Computed values

r²SCAN predicts that N on C's site with added H near the interface of SiO2 on 4H-SiC(11-20) (interface 1, depth 2.4 Å on the 4H-SiC side) (remark: one site in one model; one charge is only metastable; the passivant doesn't stay bonded at the defect; its depth differs with its charge; the same calculation in HSE06 missed its lab check) has a transition level above valence band of 4H-SiC (+2/0) of -0.07 eV.